{"formula": "otherwise clean Si(001)-2x1 strained in plane by −1.5%", "case": "reaction PH2* → PH* + H* (decomposition of an adsorbed fragment; the group's H moves to a surface Si atom that is two bonds from its site, and its P atom bonds to a surface Si atom that is two bonds from its site) at the two atoms of one dimer (Si-PH2 and Si-H), 2.29 nm² supercell", "xc": "r²SCAN+rVV10", "remark": "a bare dimer is flat rather than buckled in some state", "zero-point energy difference between transition state and initial state [eV]": -0.11, "ZPE(final state) − ZPE(initial state) [eV]": 0.00}
{"formula": "amorphous SiO₂ with a surface concentration of 1.4 free –OH sites/nm²", "case": "etch step (*O)3Si(OH) + HF(g) + H2O(g) → (*O)2SiF(OH) + *OH + H2O(g) (HF breaking the Si-O back bond, with H2O as the proton's relay), Si site with initial Si-O bond lengths of 1.62, 1.63, 1.65 and 1.66 Å, cleavage of the 1.66 Å bond, 1.45 nm² surface cell", "xc": "r²SCAN+rVV10", "remark": "a lower adsorbed state, with the proton already passed, may exist; one patch of a glass that a learned potential made; one site of one small amorphous model; the surface is metastable, as it has a lower form", "zero-point energy correction to the barrier relative to the adsorbed reactant [eV]": -0.01, "ΔZPE for co-adsorption of both molecules prior to reaction [eV]": 0.19}